Calculated properties

crystal	symmetry	case	functional	DOS near E_F (about ±0.4 eV) [states/eV per atom]
SrNi2Ge	No. 194	Cu at the Ni position, 1 out of 16	HSE12s	0.423
Ti3Zn3N	No. 227	In at the Zn position (6-fold site), 1 out of 12	GGA-PBEsol	0.699
SrPd3Ga	No. 129	-	v2-sregTM	0.361
Sr2Zn6Sn3	No. 157	-	optB88-vdW	0.246